Calculated properties

Formula  Symmetry  Theory  Result
ZnMoN2  P63/mmc  PET-MAD-S 1.6+D3(BJ) (machine-learned potential)  min. optical phonon freq. at Γ (imag. as negative) 78.33 cm⁻¹
ordered Hf0.75Ti0.25S2  C2/m, #12  AM05  formation energy from the elements -1.31 eV/atom
ordered Hf0.5Zr0.5In0.5Al0.5  P4mm, #99  r2SCAN meta-GGA  crystallographic density D_x 8.433 g/cm³; average distance from each atom to its closest neighbor 2.969 Å; lattice parameter a 3.054 Å; lattice parameter c 8.687 Å; average distance from the Zr site to its 12 nearest neighbors 3.071 Å
MgPb4Se2S3  Imm2  r2SCAN meta-GGA  hole effective mass m_h* harmonically averaged over directions 0.238 m_e; ω_max(Γ) of the simulation cell 262.1 cm⁻¹